Simulation summary

| Formula | Space group | Case | Method | Remark | Result |
|---|---|---|---|---|---|
| cubic CaGeO3 perovskite | - | - | HSE | - | harmonic mean of the directional hole effective masses 0.913 m0 |
| fergusonite TaLuO4 | C2/c | - | GGA-PBEsol | - | harmonic mean of the directional hole effective masses 1.786 m0 |
| InAlGa2PAs3 | Pmm2 | SL with (m, n) = (2, 2) | HSE | - | harmonic mean of the directional hole effective masses 0.220 m0 |
| SrNa2SeS | P3m1 | SL with (m, n) = (3, 3) | GGA-PBEsol | - | harmonic mean of the directional hole effective masses 0.746 m0 |
| SnGeS4 | I-4 | SL with (m, n) = (1, 1) | GGA-PBEsol | - | harmonic mean of the directional hole effective masses 0.567 m0; VRH shear modulus G 10.22 GPa; polycrystalline Young's modulus (Hill) 25.55 GPa; highest Γ-point phonon frequency of the simulation cell 383.7 1/cm; ν_VRH 0.249; v_L (polycrystal) 2.967 km/s |
| SnCeO4 | P4/mmm | SL with (m, n) = (1, 1) | HSE | doubtful | harmonic mean of the directional hole effective masses 0.848 m0 |
| chalcopyrite ZnSiAs2 | I-42d | - | r²SCAN | - | harmonic mean of the directional hole effective masses 0.193 m0 |
| Zn2Cd2SSeTe2 | P-4 | 2 + 2 superlattice | GGA-PBEsol | - | harmonic mean of the directional hole effective masses 0.224 m0 |